Formula & Symmetry & Functional & Result & experiment \\
\hline
Hg$_{5}$SSe$_{2}$Te$_{2}$ & R3m & Stillinger-Weber (force field) & G$_{VRH}$ 16.40 GPa; Hill Young's modulus E$_{H}$ 44.25 GPa; second-order elastic constant C$_{11}$ 70.90 GPa; second-order elastic constant C$_{12}$ 37.74 GPa; second-order elastic constant C$_{13}$ 36.07 GPa; second-order elastic constant C$_{33}$ 78.20 GPa & - \\
alpha-Sn & Fd-3m & r2SCAN meta-GGA & G$_{VRH}$ 25.31 GPa; Hill Young's modulus E$_{H}$ 63.59 GPa; second-order elastic constant C$_{11}$ 67.40 GPa; second-order elastic constant C$_{12}$ 31.54 GPa; second-order elastic constant C$_{44}$ 31.88 GPa; Poisson's ratio (Hill) 0.256 & C11 = 69 GPa (cubic, single crystal), C12 = 29 GPa (diamond), C44 = 36.2 GPa (gray tin, 300 K); Sn (beta (white tin), I41/amd): Poisson's ratio = 0.33; Sn (body-centred tetragonal, I41/amd): Young's modulus = 55 GPa; Sn (tetragonal, I41/amd): shear modulus = 20.4 GPa (polycrystal) \\